Mo4S5Se2Te, neutral missing Mo atom (VMo) (next to 5 S and 1 Te) in a sheet, supercell size: 36 atoms | PBEsol (remark: doubtful) | work function Φ: 5.0 eV
Zr2TiS6 in P-3m1, neutral S vacancy (site 2 of 3), 36-atom cell | rVV10 (remark: doubtful: the moment doesn't fit the electron count, so bands are partly filled on this k-mesh) | net μ_spin per cell: 1.777 Bohr magnetons | maximum local spin moment: 0.194 Bohr magnetons
Sn4FeMn in I422 | HISS | computed bandgap: 0.0 eV
GaPdLa in P31m, Al substitutional on Ga (AlGa), sublattice concentration 1/9 | r2SCAN | substitution energy: 0.1 eV
Nb3TiCN3 in Pm-3m, Si substitutional on C (SiC), sublattice concentration 1/4 | OFR2 | DOS near EF (about ±0.4 eV): 0.452 states/eV per atom
Ca2MgRh3 in P63/mmc, (10-10) surface, 9.5 Å film | MACE-MPA-0 (machine-learned potential) | surface energy per unit area: 1.0 J m⁻²
Pt2Th in I4/mmm, (001) surface, 21.5-Å-thick slab | PBEsol | work function Φ: 3.6 eV
SnCd4S4Se in R3m, (11-20) surface, 5.8-Å-thick slab | HSE06 (remark: doubtful: the cell's symmetry or starting geometry may have kept it from a lower structure) | computed smallest direct gap: 0.319 eV